r²SCAN gives tetragonal Zr$_{3}$N$_{4}$ [P4/mmm] a magnetic moment per atom of 0.02 Bohr magnetons per atom. r²SCAN gives cubic ScRu$_{2}$In [Fm$\bar{3}$m] a magnetic moment per atom of 0.10 Bohr magnetons per atom. rev-vdW-DF2 gives paraelectric SbSI [Pnma] a magnetic moment per atom of 0.00 Bohr magnetons per atom. r2SCAN+rVV10 gives tetragonal Ba(AsF$_{6}$)$_{2}$ [P$\bar{4}$m2] a magnetic moment per atom of 0.00 Bohr magnetons per atom. r2SCAN+rVV10 predicts that monoclinic Na$_{2}$SbBr$_{5}$ [C2] has a magnetic moment per atom of 0.00 Bohr magnetons per atom. r2SCAN0 gives YGaF6 [Fm-3m] a magnetic moment per atom of 0.00 Bohr magnetons per atom. r²SCAN gives orthorhombic LuCu$_{3}$S$_{3}$ [Cmc2$_{1}$] a magnetic moment per atom of 0.00 Bohr magnetons per atom. r2SCAN+U gives CsHgCoF6 [I-4m2] a magnetic moment per atom of 0.00 Bohr magnetons per atom. r²SCAN gives tetragonal LuMnPO [P4/nmm] a magnetic moment per atom of 0.00 Bohr magnetons per atom. r²SCAN gives trigonal LiBe$_{4}$PSe$_{3}$ [P3m1] a magnetic moment per atom of 0.00 Bohr magnetons per atom. GGA-PBE gives cubic Ir$_{2}$NbAl [Fm$\bar{3}$m] a magnetic moment per atom of 0.00 Bohr magnetons per atom. r²SCAN gives trigonal ScZr$_{2}$OsCu$_{2}$ [P$\bar{3}$m1] a magnetic moment per atom of 0.00 Bohr magnetons per atom. r²SCAN predicts that rhombohedral V$_{3}$ReOs$_{4}$Si [R$\bar{3}$] has a magnetic moment per atom of 0.00 Bohr magnetons per atom. r2SCAN+U gives trigonal TiSiO$_{4}$ [P3$_{1}$21] a magnetic moment per atom of 0.00 Bohr magnetons per atom. r2SCAN+rVV10 gives tetragonal KNi$_{2}$Se$_{2}$ [I4/mmm] a magnetic moment per atom of 0.46 Bohr magnetons per atom. HSE gives BaCdTe2 [I4/mcm] a magnetic moment per atom of 0.00 Bohr magnetons per atom. GGA-PBEsol gives jadeite (NaAlSi2O6) [C2/c] a magnetic moment per atom of 0.00 Bohr magnetons per atom. r2SCAN+rVV10 gives tetragonal NaPd$_{4}$P$_{2}$ [P4$_{2}$/mnm] a magnetic moment per atom of 0.00 Bohr magnetons per atom. r²SCAN predicts that monoclinic MnPS$_{3}$ [C2/m] has a magnetic moment per atom of 0.00 Bohr magnetons per atom. GGA-PBE gives cubic perovskite KMgF$_{3}$ a magnetic moment per atom of 0.00 Bohr magnetons per atom. r2SCAN+rVV10 gives BiCoS3 [Pnma] a magnetic moment per atom of 0.00 Bohr magnetons per atom. r²SCAN predicts that KMgBr3 [R3m] has a magnetic moment per atom of 0.00 Bohr magnetons per atom. r²SCAN predicts that tetragonal LaAgAs [P4/nmm] has a magnetic moment per atom of 0.00 Bohr magnetons per atom. r2SCAN+rVV10 predicts that monoclinic BeB$_{2}$O$_{4}$ [C2/c] has a magnetic moment per atom of 0.00 Bohr magnetons per atom. r²SCAN predicts that orthorhombic LuRhIn [Pnma] has a magnetic moment per atom of 0.00 Bohr magnetons per atom. r²SCAN predicts that hexagonal Cs$_{3}$CrTe$_{3}$ [P6$_{3}$/mcm] (remark: the magnetic order is undecided) has a magnetic moment per atom of 0.43 Bohr magnetons per atom. GGA-PBE gives monoclinic CsCr$_{5}$Se$_{8}$ [C2/m] a magnetic moment per atom of 0.00 Bohr magnetons per atom. r2SCAN+rVV10 predicts that orthorhombic CaZrF$_{6}$ [Pmn2$_{1}$] has a magnetic moment per atom of 0.00 Bohr magnetons per atom. HSE predicts that triclinic Cd$_{2}$B$_{2}$O$_{5}$ [P$\bar{1}$] has a magnetic moment per atom of 0.00 Bohr magnetons per atom. GGA-PBE gives monoclinic InS [C2/c] a magnetic moment per atom of 0.00 Bohr magnetons per atom. r2SCAN+U predicts that Ni4TeO8 [P-1] (remark: the magnetic order is undecided) has a magnetic moment per atom of 0.15 Bohr magnetons per atom. r²SCAN predicts that tetragonal BaMnPF [P4/nmm] has a magnetic moment per atom of 0.00 Bohr magnetons per atom.